| Crystal | Symmetry | Case | Functional | Remark | Result |
|---|---|---|---|---|---|
| TaIrGe | F-43m | gap: own, wavelength: 365, period: 100, width: 30, height: 150 | Meep, on r²SCAN with the gap of VASP's r²SCAN | - | wire-grid extinction ratio at 365 nm 50.1 dB; wire-grid transmittance at 365 nm 56 % |
| Mg5Ag2Sb4 | I-4 | gap: own, wavelength: 365, period: 100, width: 30, height: 150 | Meep, on r²SCAN | - | wire-grid extinction ratio at 365 nm 50.0 dB; wire-grid transmittance at 365 nm 59 % |
| Ni₂WTe₂ | Pnma | - | Meep, on r²SCAN | - | wire-grid extinction ratio at 365 nm 29.3 dB; wire-grid transmittance at 365 nm 65 % |
| ScRhSe | F-43m | - | Meep, on r²SCAN | - | wire-grid extinction ratio at 365 nm 27.5 dB; wire-grid transmittance at 365 nm 66 % |
| Hf₃TiNi₄Ge₄ | I-42m | - | Meep, on r²SCAN with the gap of HSE06 | - | wire-grid extinction ratio at 365 nm 63.0 dB; wire-grid transmittance at 365 nm 57 % |
| AgVP₂Se₆ | P1 | - | Meep, on r²SCAN with the gap of HSE06 | - | wire-grid extinction ratio at 365 nm 14.0 dB; wire-grid transmittance at 365 nm 76 % |
| Ti₂TaRe₃ | P-3m1 | - | Meep, on r²SCAN | - | wire-grid extinction ratio at 365 nm 57.5 dB; wire-grid transmittance at 365 nm 57 % |
| ScIr3B | P63/mmc | - | Meep, on r²SCAN | - | wire-grid extinction ratio at 365 nm 29.2 dB; wire-grid transmittance at 365 nm 66 % |
| MoAlSi | P3₁12 | gap: HSE06, wavelength: 365, period: 100, width: 30, height: 150 | Meep, on PBEsol | - | wire-grid extinction ratio at 365 nm 64.7 dB; wire-grid transmittance at 365 nm 58 % |
| TaGaSi | Cmcm | gap: HSE06, wavelength: 365, period: 100, width: 30, height: 150 | an index that was given by hand | with an index that was given by hand | wire-grid extinction ratio at 365 nm 61.3 dB; wire-grid transmittance at 365 nm 58 %; film's refractive index n at 365 nm 4.01; film's extinction coefficient k at 365 nm 2.56 |
| Sc₃ZrRh₄SbTe₃ | P-42m | gap: G0W0, wavelength: 365, period: 100, width: 30, height: 150 | Meep, on r²SCAN with the gap of G₀W₀@r²SCAN | - | wire-grid extinction ratio at 365 nm 38.5 dB; wire-grid transmittance at 365 nm 63 % |
| W3Ni3B2 | P-62m | - | Meep, on r²SCAN | - | wire-grid extinction ratio at 365 nm 36.2 dB; wire-grid transmittance at 365 nm 65 % |
| CoVO4 | I41md | gap: G0W0, wavelength: 365, period: 100, width: 30, height: 150 | Meep, on r²SCAN+U with the gap of G₀W₀@r²SCAN | - | wire-grid extinction ratio at 365 nm 19.2 dB; wire-grid transmittance at 365 nm 68 % |
| Ag2NbMo2Te6 | C2/m | gap: HSE06, wavelength: 365, period: 100, width: 30, height: 150 | Meep, on r²SCAN+rVV10 | - | wire-grid extinction ratio at 365 nm 38.5 dB; wire-grid transmittance at 365 nm 62 % |
| TiWSi4 | F222 | - | Meep, on r²SCAN | - | wire-grid extinction ratio at 365 nm 53.2 dB; wire-grid transmittance at 365 nm 59 % |
| ScRu₂Sb | Fm-3m | gap: HSE06, wavelength: 365, period: 100, width: 30, height: 150 | Meep, on PBEsol | - | wire-grid extinction ratio at 365 nm 34.5 dB; wire-grid transmittance at 365 nm 64 % |